Simulation summary

## Fr3Au4 in Cmcm, No. 63
r2SCAN results
electrons per atom (filled shells, Au 5d): 9.8
band centre from the Fermi level (filled shells, Au 5d): -4.07 eV

## sodium vanadium jarosite (NaV3(SO4)2(OH)6)
r2SCAN+U results
electrons per atom (filled shells, O 2p): 5.0
band centre from the valence band top (filled shells, O 2p): -4.72 eV

## VRh3Ge2 in Imma
r2SCAN results
electrons per atom (filled shells, Ge 4p): 2.7
band centre from the Fermi level (filled shells, Ge 4p): -4.61 eV

## MgSb2H4F16 in P-1, No. 2
r2SCAN+rVV10 results
electrons per atom (filled shells, Sb 5s): 0.6
band centre from the valence band top (filled shells, Sb 5s): -6.85 eV
electrons per atom (filled shells, Sb 5p): 0.8
band centre from the valence band top (filled shells, Sb 5p): -3.50 eV
electrons per atom (filled shells, H 1s): 0.3
band centre from the valence band top (filled shells, H 1s): -5.36 eV

## Rb2PbCl4 in Pbam, No. 55
r2SCAN+rVV10 results
electrons per atom (filled shells, Rb 4p): 6.0
band centre from the valence band top (filled shells, Rb 4p): -9.12 eV
electrons per atom (filled shells, Pb 6s): 2.0
band centre from the valence band top (filled shells, Pb 6s): -5.94 eV
electrons per atom (filled shells, Pb 6p): 1.2
electrons per atom (filled shells, Cl 3p): 5.6

## La2TiPd3Sn4 in P-4m2, No. 115
r2SCAN results
electrons per atom (filled shells, Pd 4d): 9.3
band centre from the Fermi level (filled shells, Pd 4d): -3.31 eV
electrons per atom (filled shells, Sn 5s): 1.4
band centre from the Fermi level (filled shells, Sn 5s): -7.60 eV
electrons per atom (filled shells, Sn 5p): 2.9
band centre from the Fermi level (filled shells, Sn 5p): -2.66 eV

## Ca2Pt2Cd in Immm, No. 71
r2SCAN results
electrons per atom (filled shells, Pt 5d): 9.4
band centre from the Fermi level (filled shells, Pt 5d): -3.08 eV
electrons per atom (filled shells, Cd 4d): 10
band centre from the Fermi level (filled shells, Cd 4d): -9.14 eV

## Ba4GaGe3 in Pmm2, No. 25
r2SCAN results
electrons per atom (filled shells, Ge 4s): 1.6
band centre from the Fermi level (filled shells, Ge 4s): -7.96 eV
electrons per atom (filled shells, Ge 4p): 3.6
band centre from the Fermi level (filled shells, Ge 4p): -1.87 eV

## Mg3PoSe2 in Cc
r2SCAN+rVV10 results
electrons per atom (filled shells, Po 6p): 5.3
band centre from the valence band top (filled shells, Po 6p): -1.13 eV
electrons per atom (filled shells, Se 4p): 5.4
band centre from the valence band top (filled shells, Se 4p): -2.23 eV

## SrCu2AgSb2 in P-3m1, No. 164
r2SCAN results
electrons per atom (filled shells, Sb 5p): 4.3
band centre from the Fermi level (filled shells, Sb 5p): -2.80 eV

## Zr4SnSi in P4/mcc
r2SCAN results
electrons per atom (filled shells, Zr 4d): 3.1
band centre from the Fermi level (filled shells, Zr 4d): -1.33 eV
electrons per atom (filled shells, Sn 5s): 1.3
band centre from the Fermi level (filled shells, Sn 5s): -7.97 eV
electrons per atom (filled shells, Sn 5p): 3.0
band centre from the Fermi level (filled shells, Sn 5p): -2.87 eV

## C4H8Br2CdO4Pb2 in P-1, No. 2
r2SCAN+rVV10 results
electrons per atom (filled shells, H 1s): 0.7
band centre from the valence band top (filled shells, H 1s): -4.98 eV
electrons per atom (filled shells, C 2p): 2.7
band centre from the valence band top (filled shells, C 2p): -5.20 eV
electrons per atom (filled shells, O 2p): 4.8
band centre from the valence band top (filled shells, O 2p): -3.14 eV

## CaYbAsBr in R3m, No. 160
r2SCAN+rVV10 results
electrons per atom (filled shells, Yb 5d): 1.5
electrons per atom (filled shells, Yb 4f): 13.8
band centre from the Fermi level (filled shells, Yb 4f): -0.12 eV
electrons per atom (filled shells, As 4s): 1.5
band centre from the Fermi level (filled shells, As 4s): -10.78 eV
electrons per atom (filled shells, As 4p): 4.4

## Y2MgSnO6 in R3, No. 146
r2SCAN results
electrons per atom (filled shells, O 2p): 5.1
band centre from the valence band top (filled shells, O 2p): -1.51 eV

## Rb4H4Te2O10·10H2O in P-1
r2SCAN results
electrons per atom (filled shells, Te 5p): 1.3
band centre from the valence band top (filled shells, Te 5p): -4.95 eV
electrons per atom (filled shells, O 2p): 5.0
band centre from the valence band top (filled shells, O 2p): -2.49 eV

## YCrSnO6 in Cc, No. 9
r2SCAN+U results
electrons per atom (filled shells, Sn 5p): 0.8
band centre from the valence band top (filled shells, Sn 5p): -4.06 eV
electrons per atom (filled shells, O 2p): 4.9
band centre from the valence band top (filled shells, O 2p): -2.54 eV

## Tl3Pu2HfS6 in C2/m, No. 12
r2SCAN+rVV10 results
electrons per atom (filled shells, Tl 6s): 1.8
band centre from the Fermi level (filled shells, Tl 6s): -5.99 eV
electrons per atom (filled shells, Tl 6p): 0.9
electrons per atom (filled shells, Pu 6d): 1.9
electrons per atom (filled shells, Pu 5f): 5.5
band centre from the Fermi level (filled shells, Pu 5f): -0.93 eV

## ZrNiIrIn in F-43m, No. 216
r2SCAN results
electrons per atom (filled shells, In 5s): 1.1
band centre from the Fermi level (filled shells, In 5s): -7.05 eV
electrons per atom (filled shells, In 5p): 2.5
band centre from the Fermi level (filled shells, In 5p): -3.70 eV

## InGeSe3 in P-31m, No. 162
r2SCAN+rVV10 results
electrons per atom (filled shells, In 5s): 1.0
band centre from the valence band top (filled shells, In 5s): -5.51 eV
electrons per atom (filled shells, In 5p): 1.6
electrons per atom (filled shells, Ge 4s): 1.3
band centre from the valence band top (filled shells, Ge 4s): -9.15 eV
electrons per atom (filled shells, Ge 4p): 2.4

## BaYAu2Ge2 in P-3m1
r2SCAN results
electrons per atom (filled shells, Ge 4s): 1.6
band centre from the Fermi level (filled shells, Ge 4s): -8.44 eV
electrons per atom (filled shells, Ge 4p): 3.5
band centre from the Fermi level (filled shells, Ge 4p): -2.40 eV

## A-type Eu2O3
r2SCAN results
electrons per atom (filled shells, Eu 5d): 1.2
band centre from the valence band top (filled shells, Eu 5d): -2.92 eV
electrons per atom (filled shells, Eu 4f): 6.2
band centre from the valence band top (filled shells, Eu 4f): -1.15 eV
electrons per atom (filled shells, O 2p): 4.8
band centre from the valence band top (filled shells, O 2p): -2.35 eV

## Cu4InAl in F-43m, No. 216
r2SCAN results
electrons per atom (filled shells, Al 3p): 2.4
band centre from the Fermi level (filled shells, Al 3p): -3.97 eV

## K3Cu(CN)4 in R3c, No. 161
r2SCAN results
electrons per atom (filled shells, K 3p): 6.0
band centre from the valence band top (filled shells, K 3p): -12.57 eV
electrons per atom (filled shells, Cu 3d): 9.5
band centre from the valence band top (filled shells, Cu 3d): -1.31 eV
electrons per atom (filled shells, C 2p): 2.6
band centre from the valence band top (filled shells, C 2p): -3.48 eV

## K2BaYF8 in I-4m2, No. 119
r2SCAN results
electrons per atom (filled shells, F 2p): 5.6
band centre from the Fermi level (filled shells, F 2p): -1.10 eV